DFT results

4H-SiC (P6_3mc), Si–F complex (Si_{C}–F_{i}), quasi-cubic (k) C site, total magnetic moment 1 μB for q = +2 and 0 μB for q = +1, metastable configuration for q = +2 by DD-r2SCAN (remark: one charge is never the lowest (negative U); such values missed their lab check) -> emission bandwidth at 0 K for electron capture by a center of charge +2 0.37 eV
HfO2 (Pca21), W on Hf's site, net spin 0 μB at charge +2 and 1 μB at charge +1 by HSE06 (remark: such values missed their lab check) -> emission bandwidth at 0 K for electron capture by a center of charge +2 0.52 eV, luminescence band width at 0 K for capture of a hole by the defect with charge +1 0.51 eV
diamond cubic Si (Fd-3m), Al–Se complex (AlSi–SeSi), M_tot = 0 μ_B at q = +1, M_tot = 1 μ_B at q = 0 by DD-r2SCAN (remark: such values missed their lab check) -> emission bandwidth at 0 K for electron capture by a center of charge +1 0.07 eV, luminescence band width at 0 K for capture of a hole by the defect with charge 0 0.08 eV